First-principles data

Ba2AsH in P4/nmm
functional: mBJ
hole mass (harmonic mean over directions): 0.554 m_e

monoclinic In₄Ga₂As₃Sb₃ in Pm, No. 6, neutral antimony-on-arsenic antisite defect (SbAs) (site 3 of 3), 24-atom cell, from the pure elements
functional: PET-MAD-S 1.6 (machine-learned potential)
formation energy: 0.29 eV

Ti6CN5 in P-3m1, P substituting for N (site 3 of 3), 1 in 20
functional: PET-MAD-S 1.6 (machine-learned potential)
substitution energy: 3.84 eV

cubic SrLaCoH₆ in F-43m, No. 216
functional: DFT (LDA)
density of states within about 0.4 eV of the Fermi level: 0.373 states/eV per atom
largest spin moment on one atom: 0.001 μB

Ni3Sb2As2 in P21/c, Co substituting for Ni (8-fold site), 1 in 12
functional: DFT (LDA)
density of states within about 0.4 eV of the Fermi level: 0.539 states/eV per atom

monoclinic Hf₆ZrN₇ in C2/m, No. 12, carbon substitutional on nitrogen (CN) (site 3 of 4), 1 in 21
functional: HSE03
density of states within about 0.4 eV of the Fermi level: 0.266 states/eV per atom

triclinic Y₂Sc₂Ag₃Hg₅ in P1, No. 1
functional: GAM
computed band gap: 0.00 eV

rhombohedral MgPd₄Sn₂ in R-3m, No. 166, platinum substitutional on palladium (PtPd) (5-fold site), 1 in 16
functional: DFT-PBEsol
substitution energy: 0.12 eV